DFT results

Compound	Space group	Theory	Result
ZrRu2IrB	P4/mmm	r²SCAN	avg. Bader vol. (Zr) 12.4 Å³; avg. Bader vol. (Ru) 16.2 Å³; avg. Bader vol. (Ir) 18.7 Å³; avg. Bader vol. (B) 6.0 Å³
Zr$_{6}$MnP$_{2}$	#189	r²SCAN	avg. Bader vol. (Zr) 17.0 Å³; avg. Bader vol. (Mn) 21.4 Å³; avg. Bader vol. (P) 23.9 Å³
C$_{4}$H$_{5}$CdN$_{2}$O$_{4}$P	#14	r²SCAN+rVV10	avg. Bader vol. (Cd) 14.7 Å³; avg. Bader vol. (C) 10.2 Å³; avg. Bader vol. (P) 3.3 Å³; avg. Bader vol. (O) 17.2 Å³; avg. Bader vol. (N) 14.7 Å³; avg. Bader vol. (H) 4.5 Å³
ε-vanadium oxyphosphate	#9	r²SCAN	avg. Bader vol. (V) 6.5 Å³; avg. Bader vol. (P) 2.7 Å³; avg. Bader vol. (O) 14.5 Å³
Ta2Pd8Ga	Immm	r²SCAN	avg. Bader vol. (Ta) 13.1 Å³; avg. Bader vol. (Pd) 16.7 Å³; avg. Bader vol. (Ga) 11.2 Å³
CaCo$_{4}$As$_{12}$	#204	r²SCAN	avg. Bader vol. (Ca) 13.1 Å³; avg. Bader vol. (Co) 11.5 Å³; avg. Bader vol. (As) 19.0 Å³
Ag$_{5}$Zn$_{2}$Ga$_{5}$	#12	r²SCAN	avg. Bader vol. (Ag) 18.5 Å³; avg. Bader vol. (Zn) 15.6 Å³; avg. Bader vol. (Ga) 17.2 Å³
SrNiPtGa$_{2}$	#129	r²SCAN	avg. Bader vol. (Sr) 17.7 Å³; avg. Bader vol. (Ni) 16.9 Å³; avg. Bader vol. (Pt) 27.2 Å³; avg. Bader vol. (Ga) 16.0 Å³
La$_{2}$Ag$_{3}$AuAl$_{4}$	#115	r²SCAN	avg. Bader vol. (La) 23.2 Å³; avg. Bader vol. (Ag) 28.3 Å³; avg. Bader vol. (Au) 29.9 Å³; avg. Bader vol. (Al) 12.7 Å³
Li3Tl3MgCl8	R-3m	r²SCAN+rVV10	avg. Bader vol. (Li) 3.7 Å³; avg. Bader vol. (Tl) 29.5 Å³; avg. Bader vol. (Mg) 5.6 Å³; avg. Bader vol. (Cl) 30.4 Å³
BaMg$_{2}$Si$_{2}$O$_{7}$	#15	r²SCAN	avg. Bader vol. (Ba) 24.7 Å³; avg. Bader vol. (Mg) 5.0 Å³; avg. Bader vol. (Si) 2.8 Å³; avg. Bader vol. (O) 16.8 Å³
CsAgUSe$_{3}$	#63	r²SCAN+rVV10	avg. Bader vol. (Cs) 37.0 Å³; avg. Bader vol. (Ag) 20.7 Å³; avg. Bader vol. (U) 20.7 Å³; avg. Bader vol. (Se) 34.0 Å³
ZrPdZn	#194	r²SCAN	avg. Bader vol. (Zr) 14.6 Å³; avg. Bader vol. (Pd) 20.7 Å³; avg. Bader vol. (Zn) 14.6 Å³
YRh6P4	P-6	r²SCAN	avg. Bader vol. (Y) 13.5 Å³; avg. Bader vol. (Rh) 15.0 Å³; avg. Bader vol. (P) 13.5 Å³
PbBi$_{4}$Te$_{7}$	#164	r²SCAN+rVV10	avg. Bader vol. (Pb) 27.2 Å³; avg. Bader vol. (Bi) 27.4 Å³; avg. Bader vol. (Te) 40.2 Å³
LaSc$_{2}$P$_{3}$	#164	r²SCAN	avg. Bader vol. (La) 21.1 Å³; avg. Bader vol. (Sc) 11.0 Å³; avg. Bader vol. (P) 28.9 Å³
RbNa$_{4}$Br$_{5}$	#12	r²SCAN+rVV10	avg. Bader vol. (Rb) 26.7 Å³; avg. Bader vol. (Na) 9.9 Å³; avg. Bader vol. (Br) 43.7 Å³
Ca$_{2}$IrPt$_{3}$Al$_{4}$	#115	r²SCAN	avg. Bader vol. (Ca) 13.3 Å³; avg. Bader vol. (Ir) 28.1 Å³; avg. Bader vol. (Pt) 33.8 Å³; avg. Bader vol. (Al) 7.0 Å³
YRh$_{4}$Ge$_{6}$	#121	r²SCAN	avg. Bader vol. (Y) 15.4 Å³; avg. Bader vol. (Rh) 18.1 Å³; avg. Bader vol. (Ge) 17.4 Å³
SrSc$_{4}$In$_{5}$	#123	r²SCAN	avg. Bader vol. (Sr) 20.9 Å³; avg. Bader vol. (Sc) 13.7 Å³; avg. Bader vol. (In) 33.4 Å³
LaAcInN$_{3}$	#11	r²SCAN	avg. Bader vol. (La) 19.3 Å³; avg. Bader vol. (In) 15.5 Å³; avg. Bader vol. (Ac) 22.0 Å³; avg. Bader vol. (N) 15.6 Å³
La$_{2}$ScRh$_{4}$Ga$_{3}$	#115	r²SCAN	avg. Bader vol. (La) 21.8 Å³; avg. Bader vol. (Sc) 11.5 Å³; avg. Bader vol. (Rh) 22.8 Å³; avg. Bader vol. (Ga) 16.0 Å³
Cu$_{2}$AuGeSe$_{4}$	#121	r²SCAN	avg. Bader vol. (Cu) 14.8 Å³; avg. Bader vol. (Au) 25.6 Å³; avg. Bader vol. (Ge) 16.7 Å³; avg. Bader vol. (Se) 26.7 Å³
RbBiS$_{2}$	#166	r²SCAN+rVV10	avg. Bader vol. (Rb) 27.5 Å³; avg. Bader vol. (Bi) 22.3 Å³; avg. Bader vol. (S) 31.8 Å³
ZrNbAg	P4/nmm	r²SCAN	avg. Bader vol. (Zr) 16.5 Å³; avg. Bader vol. (Nb) 20.6 Å³; avg. Bader vol. (Ag) 20.6 Å³
CaTaAsO6	P-31c	r²SCAN	avg. Bader vol. (Ca) 12.4 Å³; avg. Bader vol. (Ta) 9.1 Å³; avg. Bader vol. (As) 5.8 Å³; avg. Bader vol. (O) 14.1 Å³
NH$_{4}$AgMoSe$_{4}$	#1	r²SCAN+rVV10	avg. Bader vol. (Ag) 21.4 Å³; avg. Bader vol. (Mo) 15.5 Å³; avg. Bader vol. (N) 15.7 Å³; avg. Bader vol. (H) 3.3 Å³; avg. Bader vol. (Se) 33.0 Å³
SrYCuS3	P21/m	r²SCAN	avg. Bader vol. (Sr) 18.8 Å³; avg. Bader vol. (Y) 14.2 Å³; avg. Bader vol. (Cu) 12.9 Å³; avg. Bader vol. (S) 29.8 Å³
BaCuAmS$_{3}$	#63	r²SCAN	avg. Bader vol. (Ba) 26.4 Å³; avg. Bader vol. (Cu) 13.4 Å³; avg. Bader vol. (Am) 19.6 Å³; avg. Bader vol. (S) 28.0 Å³
YNi3Be2	P6/mmm	r²SCAN	avg. Bader vol. (Y) 14.2 Å³; avg. Bader vol. (Ni) 17.7 Å³; avg. Bader vol. (Be) 2.9 Å³
CoPd2	I4/mmm	r²SCAN	avg. Bader vol. (Co) 10.7 Å³; avg. Bader vol. (Pd) 15.3 Å³
Ta$_{3}$Cr$_{8}$In	#156	r²SCAN	avg. Bader vol. (Ta) 15.5 Å³; avg. Bader vol. (Cr) 12.7 Å³; avg. Bader vol. (In) 16.8 Å³